- Au hopping along the Rh/TiN coincidence interface (Rh(111) ∥ TiN(111), Ti-terminated), 16:13 surface unit cells, twist angle 13.9°, in-plane strain in TiN of -0.4% and -0.4%: r2SCAN (remark: this method missed its lab check; an idealized interface) relative stability of substitutional Au (energy above the lowest-energy Au state there) 0.00 eV
- boundary diffusion of Au in fcc Rh along the Σ11 (113)[1$\bar{1}$0] symmetric tilt boundary: PBEsol (remark: the same calculation in r2SCAN missed its lab check) relative stability of substitutional Au (energy above the lowest-energy Au state there) 0.00 eV, energy of substitutional Au paired with an Rh-site vacancy, relative to the lowest-energy Au state there 1.47 eV